Q: What does DFT (r2SCAN) give for the (112̄2) surface plane of C14 WFe₂?
A: The surface energy is 2.87 J/m2.

Q: What does r²SCAN+rVV10 give for the cesium silver niobium sulfide Cs₂AgNbS₄ [Fddd]?
A: The shear modulus is 8 GPa and the Young's modulus is 20 GPa.